compound & case & method & remark & result \\
\hline
oxygen vacancy containing a single hydrogen atom, amorphous InGaZnO₄, 270 K/ps cooling & averaged over sites, Fermi level at E_C, chemical potentials from ½O₂ and ½H₂ & DD-PBE0 & a learned potential made the glass; not checked against measurements; some of its traps are shallow in r2SCAN, and may ionise in a larger cell & formation energy of the defect in the -1 charge state 3.95 eV \\
SiN(CH₃)₂ on the Si-terminated (111) surface of NiSi₂ & - & optB88-vdW//rev-vdW-DF2 & the same calculation in rev-vdW-DF2 missed its lab check & formation energy relative to CH₄(g), NH₃(g), SiH₄(g) and H₂(g) 0.86 eV \\
CCC on Al/Ni-terminated NiAl(110) & - & rev-vdW-DF2 & this method missed its lab check & formation energy ΔE_f with respect to gaseous CH₄ and H₂ 6.15 eV \\
F occupying the oxygen site in amorphous 2:1:2 In-Ga-Zn oxide & O site, d(O–Zn) = 2.03, 2.08 Å and d(O–In) = 2.11, 2.25 Å in the defect-free cell, E_F = E_CBM, chemical potentials from ½F₂ and ½O₂ & hybrid DFT (HSE06) & a learned potential made the glass; not checked against measurements; one site in one model; includes a lasting rearrangement of the glass & formation energy of the defect in the +1 charge state -1.38 eV \\
P adatom on Si-terminated tetragonal WSi₂(112) & - & optB88-vdW//rev-vdW-DF2 & the same calculation in rev-vdW-DF2 missed its lab check; the surface itself rearranges & formation energy ΔE_f with respect to gaseous PH₃ and H₂ -1.10 eV \\
an O vacancy near the interface of amorphous Al2O3 on amorphous InGaZn4O7 & 0.1 Å into the amorphous Al2O3 from interface 1, at a site bonded to 2 Al + 2 Zn, Fermi level at the VBM of amorphous InGaZn4O7, against O2 molecules & DFT (r2SCAN) & one site in one model; not converged with the cell's size; not checked against measurements & formation energy, charge state 0 5.19 eV \\
atomic N on B-precovered Mo(110) (23.2 B/nm²) & A = 1.12 nm² & rev-vdW-DF2 & this method missed its lab check on clean surfaces & formation energy ΔE_f with respect to gaseous NH₃ and H₂ -0.49 eV; E_ads − E_ads(clean surface), positive if weaker 0.46 eV \\
V_S near the h-BN/1L-MoS₂ interface & 1.5 Å into the monolayer MoS2 from interface 2, at a site bonded to 3 Mo, Fermi level at the VBM of monolayer MoS2, against orthorhombic S8 & HSE06+D3(BJ) & one site in one model; not converged with the cell's size; not checked against measurements & formation energy, charge state -2 7.21 eV \\